Computed values

r²SCAN+rVV10 run on trigonal MoNbGaO7 [P-3, #147] finished: magnetization M = 0.0 μ_B/atom